Computed values

Task: estimate the PBEsol result for millerite (NiS) (space group R3m).
Answer: density of states within about 0.4 eV of the Fermi level 0.502 states/eV per atom

Q: What does r2SCAN give for the (100) facet of monoclinic Mo3W2 (space group C2/m) (19.4 Å film)?
A: The density of states within about 0.2 eV of the Fermi level is 0.619 states/eV per atom.